Simulation summary

Crystal  Space group  System  Theory  Remark  Result
4H-SiC  -  Nb_Si, 4H polytype, charge 0, spin 1/2, on the quasi-cubic site of Si, about C1 symmetry, nucleus: C with 3 Si at 1.86 to 1.87 Å and 1 Nb at 2.12 Å, 2.12 Å from the atom with the most spin  r²SCAN on HSE06 geometries  not fully relaxed  spin density integrated over the atom's Voronoi cell 0.029 electrons
monoclinic HfO2  P21/c  Lu_Hf–Sc_Hf center, charge -1, spin 1/2, about C1 symmetry, nucleus: Hf with 7 O at 2.03 to 2.27 Å, 3.87 Å from the atom with the most spin  r²SCAN on HSE06 geometries  this charge is never the stable one  spin density integrated over the atom's Voronoi cell -0.001 electrons
ordered Hf0.5Zr0.5O2  Pc  C_O–Si_Hf center, polar orthorhombic phase, Hf and Zr in alternate (001) planes, charge +1, spin 1/2, on the O site with 2 Hf and 1 Zr at a mean 2.11 Å, about C1 symmetry, nucleus: Hf with 7 O at 2.09 to 2.24 Å, 3.11 Å from the atom with the most spin  HSE  -  spin density integrated over the atom's Voronoi cell 0.008 electrons; net s-electron spin within the atom's projector augmented-wave sphere 0.001 electrons; p-projected spin magnetization within the atom's PAW sphere 0.001 electrons; d-orbital spin population in the atom's PAW sphere 0.008 electrons